revPBE+D3(BJ) predicts that cubic Ag2O (-1.6% (110) biaxial strain) (remark: doubtful: the gap is so narrow that the bands may be crossed or inverted) has a theoretical minimum direct energy gap of 0.103 eV. When unstrained Ag2O (Pn-3m) is measured, the band gap is 1.46 eV.

DFT-PBE predicts that Al4AsPSb2 in Pm has a directionally averaged hole effective mass (harmonic mean) of 0.327 m_0, an arithmetic mean of the Voigt and Reuss shear moduli of 34.95 GPa, a polycrystalline Young's modulus (Hill) of 87.76 GPa, a Poisson's ratio (Voigt–Reuss–Hill average) of 0.255 and a Vickers hardness (empirical model) of 5.278 GPa.